Crystal; Symmetry; System; Functional; Remark; Result
AlC3Nb4 MAX phase; -; DFT-r2SCAN optimised crystal structure; r2SCAN + SOC + Boltzmann transport with a constant relaxation time; "the same calculation in r2SCAN missed its lab check on Hall coefficients for a constant mean free path; so anisotropic that a polycrystal's value can lie far from the mean"; "ordinary Hall coefficient for B ∥ a and ωcτ ≪ 1 at 295 K (RH < 0 for electrons) -7.96 ×10⁻¹⁰ m³/C; 295 K low-field ordinary Hall coefficient (B along c, electrons negative, holes positive) -3.86 ×10⁻¹⁰ m³/C; directional mean of the ordinary Hall coefficient for ωcτ ≪ 1 at 295 K (RH < 0 for electrons) -6.59 ×10⁻¹⁰ m³/C"
anti-CdI2-type disilver fluoride; -; DFT-r2SCAN optimised crystal structure; r2SCAN + SOC + Boltzmann transport with a constant relaxation time; "the same calculation in r2SCAN missed its lab check on Hall coefficients for a constant mean free path; so anisotropic that a polycrystal's value can lie far from the mean"; "ordinary Hall coefficient for B ∥ a and ωcτ ≪ 1 at 295 K (RH < 0 for electrons) -5.87 ×10⁻¹⁰ m³/C; 295 K low-field ordinary Hall coefficient (B along c, electrons negative, holes positive) -2.86 ×10⁻¹⁰ m³/C; directional mean of the ordinary Hall coefficient for ωcτ ≪ 1 at 295 K (RH < 0 for electrons) -4.87 ×10⁻¹⁰ m³/C"
orthorhombic CaCd2Pd; Pnma, #62; structure optimized with r2SCAN, axes chosen so that b > a > c; r2SCAN + SOC + Boltzmann transport with a constant relaxation time; "the same calculation in r2SCAN missed its lab check on Hall coefficients for a constant mean free path; the mean Hall coefficient's sign depends on the scattering that is assumed"; "ordinary Hall coefficient for B ∥ a and ωcτ ≪ 1 at 295 K (RH < 0 for electrons) -3.11 ×10⁻¹⁰ m³/C; normal Hall coefficient at 295 K (low field along b, negative for n-type conduction) -1.31 ×10⁻¹⁰ m³/C; 295 K low-field ordinary Hall coefficient (B along c, electrons negative, holes positive) 2.30 ×10⁻¹⁰ m³/C; directional mean of the ordinary Hall coefficient for ωcτ ≪ 1 at 295 K (RH < 0 for electrons) -0.707 ×10⁻¹⁰ m³/C"
cubic RhSr2; Fm-3m, #225; DFT-r2SCAN optimised crystal structure; r2SCAN + Boltzmann transport with a constant relaxation time; "this method missed its lab check on Hall coefficients for a constant mean free path; the lattice has imaginary phonons at 295 K in one or more functionals"; ordinary low-field Hall coefficient RH at 295 K (negative for electrons) -2.79 ×10⁻¹⁰ m³/C
hexagonal Mg3Pt; P63/mmc, #194; DFT-r2SCAN optimised crystal structure; r2SCAN + SOC + Boltzmann transport with a constant mean free path; "the same calculation in r2SCAN missed its lab check; a component's sign depends on the scattering that is assumed"; "ordinary Hall coefficient for B ∥ a and ωcτ ≪ 1 at 295 K (RH < 0 for electrons) -0.803 ×10⁻¹⁰ m³/C; 295 K low-field ordinary Hall coefficient (B along c, electrons negative, holes positive) 1.71 ×10⁻¹⁰ m³/C; directional mean of the ordinary Hall coefficient for ωcτ ≪ 1 at 295 K (RH < 0 for electrons) 0.034 ×10⁻¹⁰ m³/C"
tetragonal BaIr2P2; I4/mmm, #139; DFT-r2SCAN optimised crystal structure; HSE06 + Boltzmann transport with a constant mean free path; "the same calculation in r2SCAN missed its lab check; a component's sign depends on the scattering that is assumed"; "ordinary Hall coefficient for B ∥ a and ωcτ ≪ 1 at 295 K (RH < 0 for electrons) -0.179 ×10⁻¹⁰ m³/C; 295 K low-field ordinary Hall coefficient (B along c, electrons negative, holes positive) 0.091 ×10⁻¹⁰ m³/C; directional mean of the ordinary Hall coefficient for ωcτ ≪ 1 at 295 K (RH < 0 for electrons) -0.089 ×10⁻¹⁰ m³/C"
cubic InPd3; Pm-3m, #221; DFT-r2SCAN optimised crystal structure; HSE06 + Boltzmann transport with a constant relaxation time; "the same calculation in r2SCAN missed its lab check on Hall coefficients for a constant mean free path; the mean Hall coefficient's sign depends on the scattering that is assumed"; ordinary low-field Hall coefficient RH at 295 K (negative for electrons) -2.00 ×10⁻¹⁰ m³/C
A15 SbV3; -; DFT-r2SCAN optimised crystal structure; HSE06 + Boltzmann transport with a constant relaxation time; "the same calculation in r2SCAN missed its lab check on Hall coefficients for a constant mean free path; this method found a gap on its coarse mesh, which may be false"; ordinary low-field Hall coefficient RH at 295 K (negative for electrons) -10.3 ×10⁻¹⁰ m³/C
tetragonal CdPPd5; P4/mmm, #123; DFT-r2SCAN optimised crystal structure; PBEsol + Boltzmann transport with a constant relaxation time; "the same calculation in r2SCAN missed its lab check on Hall coefficients for a constant mean free path; the mean Hall coefficient's sign depends on the scattering that is assumed"; "ordinary Hall coefficient for B ∥ a and ωcτ ≪ 1 at 295 K (RH < 0 for electrons) 0.535 ×10⁻¹⁰ m³/C; 295 K low-field ordinary Hall coefficient (B along c, electrons negative, holes positive) -2.53 ×10⁻¹⁰ m³/C; directional mean of the ordinary Hall coefficient for ωcτ ≪ 1 at 295 K (RH < 0 for electrons) -0.488 ×10⁻¹⁰ m³/C"
L12 InPt3; Pm-3m, #221; DFT-r2SCAN optimised crystal structure; r2SCAN + SOC + Boltzmann transport with a constant relaxation time; the same calculation in r2SCAN missed its lab check on Hall coefficients for a constant mean free path; ordinary low-field Hall coefficient RH at 295 K (negative for electrons) 2.69 ×10⁻¹⁰ m³/C
cubic NaO4Pt3; Pm-3n, #223; DFT-r2SCAN optimised crystal structure; HSE06 + Boltzmann transport with a constant mean free path; the same calculation in r2SCAN missed its lab check; ordinary low-field Hall coefficient RH at 295 K (negative for electrons) 0.172 ×10⁻¹⁰ m³/C
orthorhombic CaGe2Ni; Cmcm, #63; structure optimized with r2SCAN, axes chosen so that b > a > c; PBEsol + Boltzmann transport with a constant relaxation time; "the same calculation in r2SCAN missed its lab check on Hall coefficients for a constant mean free path; a component's sign depends on the scattering that is assumed"; "ordinary Hall coefficient for B ∥ a and ωcτ ≪ 1 at 295 K (RH < 0 for electrons) 2.67 ×10⁻¹⁰ m³/C; normal Hall coefficient at 295 K (low field along b, negative for n-type conduction) 0.283 ×10⁻¹⁰ m³/C; 295 K low-field ordinary Hall coefficient (B along c, electrons negative, holes positive) 1.30 ×10⁻¹⁰ m³/C; directional mean of the ordinary Hall coefficient for ωcτ ≪ 1 at 295 K (RH < 0 for electrons) 1.42 ×10⁻¹⁰ m³/C"
LaPdCd; P-62m; r2SCAN structure; r2SCAN + SOC + Boltzmann transport with a constant relaxation time; the same calculation in r2SCAN missed its lab check on Hall coefficients for a constant mean free path; "ordinary Hall coefficient for B ∥ a and ωcτ ≪ 1 at 295 K (RH < 0 for electrons) -3.72 ×10⁻¹⁰ m³/C; 295 K low-field ordinary Hall coefficient (B along c, electrons negative, holes positive) -1.08 ×10⁻¹⁰ m³/C; directional mean of the ordinary Hall coefficient for ωcτ ≪ 1 at 295 K (RH < 0 for electrons) -2.84 ×10⁻¹⁰ m³/C"
fcc copper; -; -; RPBE + Boltzmann transport with electron-phonon scattering; the same calculation in r2SCAN missed its lab check on Hall coefficients for a constant mean free path; "ordinary low-field Hall coefficient RH at 295 K (negative for electrons) -0.477 ×10⁻¹⁰ m³/C; Hall mobility limited by electron-phonon scattering at T = 295 K 26 cm²/(V s)"
tetragonal LuPt2Si2; I4/mmm, #139; DFT-r2SCAN optimised crystal structure; HSE06 + Boltzmann transport with a constant mean free path; "the same calculation in r2SCAN missed its lab check; a component's sign depends on the scattering that is assumed"; "ordinary Hall coefficient for B ∥ a and ωcτ ≪ 1 at 295 K (RH < 0 for electrons) 2.27 ×10⁻¹⁰ m³/C; 295 K low-field ordinary Hall coefficient (B along c, electrons negative, holes positive) 0.107 ×10⁻¹⁰ m³/C; directional mean of the ordinary Hall coefficient for ωcτ ≪ 1 at 295 K (RH < 0 for electrons) 1.55 ×10⁻¹⁰ m³/C"
cubic PtSiSr; P213, #198; DFT-r2SCAN optimised crystal structure; HSE06 + Boltzmann transport with a constant relaxation time; the same calculation in r2SCAN missed its lab check on Hall coefficients for a constant mean free path; ordinary low-field Hall coefficient RH at 295 K (negative for electrons) 11.1 ×10⁻¹⁰ m³/C
hexagonal Ga4Nb5; P63/mcm, #193; DFT-r2SCAN optimised crystal structure; r2SCAN + Boltzmann transport with a constant relaxation time; "this method missed its lab check on Hall coefficients for a constant mean free path; the mean Hall coefficient's sign depends on the scattering that is assumed"; "ordinary Hall coefficient for B ∥ a and ωcτ ≪ 1 at 295 K (RH < 0 for electrons) 3.58 ×10⁻¹⁰ m³/C; 295 K low-field ordinary Hall coefficient (B along c, electrons negative, holes positive) -10.8 ×10⁻¹⁰ m³/C; directional mean of the ordinary Hall coefficient for ωcτ ≪ 1 at 295 K (RH < 0 for electrons) -1.22 ×10⁻¹⁰ m³/C"
tetragonal RhSn4; I41/acd, #142; DFT-r2SCAN optimised crystal structure; PBEsol + Boltzmann transport with a constant relaxation time; "the same calculation in r2SCAN missed its lab check on Hall coefficients for a constant mean free path; a component's sign depends on the scattering that is assumed"; "ordinary Hall coefficient for B ∥ a and ωcτ ≪ 1 at 295 K (RH < 0 for electrons) 4.75 ×10⁻¹⁰ m³/C; 295 K low-field ordinary Hall coefficient (B along c, electrons negative, holes positive) -1.70 ×10⁻¹⁰ m³/C; directional mean of the ordinary Hall coefficient for ωcτ ≪ 1 at 295 K (RH < 0 for electrons) 2.60 ×10⁻¹⁰ m³/C"
Sc3RuC4; Immm; r2SCAN structure, axes a < b < c; r2SCAN + Boltzmann transport with a constant mean free path; "this method missed its lab check; the lattice has imaginary phonons at 295 K in one or more functionals; the mean Hall coefficient's sign depends on the scattering that is assumed; the bands' parts of the mean Hall coefficient nearly cancel, so unequal scattering could change even its sign; so anisotropic that a polycrystal's value can lie far from the mean"; "ordinary Hall coefficient for B ∥ a and ωcτ ≪ 1 at 295 K (RH < 0 for electrons) -1.77 ×10⁻¹⁰ m³/C; normal Hall coefficient at 295 K (low field along b, negative for n-type conduction) -1.68 ×10⁻¹⁰ m³/C; 295 K low-field ordinary Hall coefficient (B along c, electrons negative, holes positive) -0.121 ×10⁻¹⁰ m³/C; directional mean of the ordinary Hall coefficient for ωcτ ≪ 1 at 295 K (RH < 0 for electrons) -1.19 ×10⁻¹⁰ m³/C"
orthorhombic HfSiW; Pnma, #62; at the r2SCAN equilibrium geometry, lattice constants ordered b < a < c; r2SCAN + SOC + Boltzmann transport with a constant mean free path; "the same calculation in r2SCAN missed its lab check; a component's sign depends on the scattering that is assumed"; "ordinary Hall coefficient for B ∥ a and ωcτ ≪ 1 at 295 K (RH < 0 for electrons) 1.75 ×10⁻¹⁰ m³/C; normal Hall coefficient at 295 K (low field along b, negative for n-type conduction) -5.87 ×10⁻¹⁰ m³/C; 295 K low-field ordinary Hall coefficient (B along c, electrons negative, holes positive) 2.23 ×10⁻¹⁰ m³/C; directional mean of the ordinary Hall coefficient for ωcτ ≪ 1 at 295 K (RH < 0 for electrons) -0.626 ×10⁻¹⁰ m³/C"
NiPdGe; P4/nmm; -; r2SCAN + Boltzmann transport with electron-phonon scattering; this method missed its lab check on Hall coefficients for a constant mean free path; "ordinary Hall coefficient for B ∥ a and ωcτ ≪ 1 at 295 K (RH < 0 for electrons) -4.97 ×10⁻¹⁰ m³/C; 295 K low-field ordinary Hall coefficient (B along c, electrons negative, holes positive) -5.58 ×10⁻¹⁰ m³/C; directional mean of the ordinary Hall coefficient for ωcτ ≪ 1 at 295 K (RH < 0 for electrons) -5.17 ×10⁻¹⁰ m³/C; μ_Hall (295 K, e-ph scattering only, from direction-averaged quantities) 45 cm²/(V s)"
cubic Ir2La; Fd-3m, #227; DFT-r2SCAN optimised crystal structure; LAK + Boltzmann transport with a constant mean free path; the same calculation in r2SCAN missed its lab check; ordinary low-field Hall coefficient RH at 295 K (negative for electrons) -6.12 ×10⁻¹⁰ m³/C
LuIrSn; P-62m; r2SCAN structure; r2SCAN + Boltzmann transport with a constant relaxation time; "this method missed its lab check on Hall coefficients for a constant mean free path; a component's sign depends on the scattering that is assumed; so anisotropic that a polycrystal's value can lie far from the mean"; "ordinary Hall coefficient for B ∥ a and ωcτ ≪ 1 at 295 K (RH < 0 for electrons) 0.708 ×10⁻¹⁰ m³/C; 295 K low-field ordinary Hall coefficient (B along c, electrons negative, holes positive) 16.3 ×10⁻¹⁰ m³/C; directional mean of the ordinary Hall coefficient for ωcτ ≪ 1 at 295 K (RH < 0 for electrons) 5.91 ×10⁻¹⁰ m³/C"
hexagonal Ir3Y5; P63/mcm, #193; DFT-r2SCAN optimised crystal structure; PBEsol + Boltzmann transport with a constant mean free path; "the same calculation in r2SCAN missed its lab check; the structure isn't fully relaxed; the mean Hall coefficient's sign depends on the scattering that is assumed"; "ordinary Hall coefficient for B ∥ a and ωcτ ≪ 1 at 295 K (RH < 0 for electrons) -6.14 ×10⁻¹⁰ m³/C; 295 K low-field ordinary Hall coefficient (B along c, electrons negative, holes positive) 1.14 ×10⁻¹⁰ m³/C; directional mean of the ordinary Hall coefficient for ωcτ ≪ 1 at 295 K (RH < 0 for electrons) -3.71 ×10⁻¹⁰ m³/C"
tetragonal IrLaP; I41md, #109; DFT-r2SCAN optimised crystal structure; PBEsol + Boltzmann transport with a constant mean free path; "the same calculation in r2SCAN missed its lab check; a component's sign depends on the scattering that is assumed"; "ordinary Hall coefficient for B ∥ a and ωcτ ≪ 1 at 295 K (RH < 0 for electrons) 2.48 ×10⁻¹⁰ m³/C; 295 K low-field ordinary Hall coefficient (B along c, electrons negative, holes positive) 1.02 ×10⁻¹⁰ m³/C; directional mean of the ordinary Hall coefficient for ωcτ ≪ 1 at 295 K (RH < 0 for electrons) 1.99 ×10⁻¹⁰ m³/C"
triclinic Bi2Rh; P-1, #2; structure optimized with r2SCAN, axes chosen so that c > b > a; r2SCAN + Boltzmann transport with a constant relaxation time; "this method missed its lab check on Hall coefficients for a constant mean free path; without dispersion, so weakly bound layers or chains may lie too far apart; a component's sign depends on the scattering that is assumed"; directional mean of the ordinary Hall coefficient for ωcτ ≪ 1 at 295 K (RH < 0 for electrons) 6.87 ×10⁻¹⁰ m³/C
Td-niobium iridium tetratelluride; Pmn21, #31; structure optimized with r2SCAN, axes chosen so that c > b > a; PBEsol + Boltzmann transport with a constant relaxation time; "the same calculation in r2SCAN missed its lab check on Hall coefficients for a constant mean free path; without dispersion, so weakly bound layers or chains may lie too far apart; so anisotropic that a polycrystal's value can lie far from the mean"; "ordinary Hall coefficient for B ∥ a and ωcτ ≪ 1 at 295 K (RH < 0 for electrons) 103 ×10⁻¹⁰ m³/C; normal Hall coefficient at 295 K (low field along b, negative for n-type conduction) 75.4 ×10⁻¹⁰ m³/C; 295 K low-field ordinary Hall coefficient (B along c, electrons negative, holes positive) -95.1 ×10⁻¹⁰ m³/C; directional mean of the ordinary Hall coefficient for ωcτ ≪ 1 at 295 K (RH < 0 for electrons) 27.6 ×10⁻¹⁰ m³/C"
NiPdAs; P-62m; r2SCAN structure; LAK + Boltzmann transport with a constant mean free path; the same calculation in r2SCAN missed its lab check; "ordinary Hall coefficient for B ∥ a and ωcτ ≪ 1 at 295 K (RH < 0 for electrons) 0.941 ×10⁻¹⁰ m³/C; 295 K low-field ordinary Hall coefficient (B along c, electrons negative, holes positive) -1.42 ×10⁻¹⁰ m³/C; directional mean of the ordinary Hall coefficient for ωcτ ≪ 1 at 295 K (RH < 0 for electrons) 0.153 ×10⁻¹⁰ m³/C"
Zr3Cu4Si2; P-62m; r2SCAN structure; HSE06 + Boltzmann transport with a constant relaxation time; "the same calculation in r2SCAN missed its lab check on Hall coefficients for a constant mean free path; a component's sign depends on the scattering that is assumed"; "ordinary Hall coefficient for B ∥ a and ωcτ ≪ 1 at 295 K (RH < 0 for electrons) -2.50 ×10⁻¹⁰ m³/C; 295 K low-field ordinary Hall coefficient (B along c, electrons negative, holes positive) 1.06 ×10⁻¹⁰ m³/C; directional mean of the ordinary Hall coefficient for ωcτ ≪ 1 at 295 K (RH < 0 for electrons) -1.31 ×10⁻¹⁰ m³/C"
tetragonal Cu2GeTe4Zn; I-42m, #121; DFT-r2SCAN optimised crystal structure; PBEsol + Boltzmann transport with a constant relaxation time; "the same calculation in r2SCAN missed its lab check on Hall coefficients for a constant mean free path; without dispersion, so weakly bound layers or chains may lie too far apart; its Fermi surface is small, so slight doping could change this greatly; it has a gap, or nearly one, in some functional, so may be no metal; a component's sign depends on the scattering that is assumed"; "ordinary Hall coefficient for B ∥ a and ωcτ ≪ 1 at 295 K (RH < 0 for electrons) -111 ×10⁻¹⁰ m³/C; 295 K low-field ordinary Hall coefficient (B along c, electrons negative, holes positive) -172 ×10⁻¹⁰ m³/C; directional mean of the ordinary Hall coefficient for ωcτ ≪ 1 at 295 K (RH < 0 for electrons) -131 ×10⁻¹⁰ m³/C"
orthorhombic Al2Si2Sr3; Immm, #71; structure optimized with r2SCAN, axes chosen so that c > b > a; PBEsol + Boltzmann transport with a constant relaxation time; "the same calculation in r2SCAN missed its lab check on Hall coefficients for a constant mean free path; a component's sign depends on the scattering that is assumed; so anisotropic that a polycrystal's value can lie far from the mean"; "ordinary Hall coefficient for B ∥ a and ωcτ ≪ 1 at 295 K (RH < 0 for electrons) 4.07 ×10⁻¹⁰ m³/C; normal Hall coefficient at 295 K (low field along b, negative for n-type conduction) -3.39 ×10⁻¹⁰ m³/C; 295 K low-field ordinary Hall coefficient (B along c, electrons negative, holes positive) 4.85 ×10⁻¹⁰ m³/C; directional mean of the ordinary Hall coefficient for ωcτ ≪ 1 at 295 K (RH < 0 for electrons) 1.84 ×10⁻¹⁰ m³/C"
beta-tungsten monoboride; Cmcm, #63; structure optimized with r2SCAN, axes chosen so that b > a > c; HSE06 + Boltzmann transport with a constant mean free path; the same calculation in r2SCAN missed its lab check; "ordinary Hall coefficient for B ∥ a and ωcτ ≪ 1 at 295 K (RH < 0 for electrons) -0.405 ×10⁻¹⁰ m³/C; normal Hall coefficient at 295 K (low field along b, negative for n-type conduction) -0.530 ×10⁻¹⁰ m³/C; 295 K low-field ordinary Hall coefficient (B along c, electrons negative, holes positive) -1.15 ×10⁻¹⁰ m³/C; directional mean of the ordinary Hall coefficient for ωcτ ≪ 1 at 295 K (RH < 0 for electrons) -0.693 ×10⁻¹⁰ m³/C"